DFT results

MnNiSe2 (P-3m1) by PET-OMat-S (machine-learned potential) → V/N 17 Å3/atom
Rh2PtAl4 (C2/m) by SevenNet-l3i5 (machine-learned potential) → V/N 15 Å3/atom
Y5ScGa2O2 (Amm2) by MACE-MPA-0 (machine-learned potential) → V/N 20 Å3/atom
AgLaO2 (R-3m) by SevenNet-0 (machine-learned potential) → V/N 20 Å3/atom